Calculated properties

Calculations on Nb₂AsP [Cm, monoclinic] ([100] axis strained uniaxially by -1.6%) with PET-OMAD-S (machine-learned potential) yield a volume of 16 Å³ per atom. Calculations on CoCuAl [Pm, monoclinic] (at 2.5 GPa) with EAM (force field) yield a volume of 13 Å³ per atom.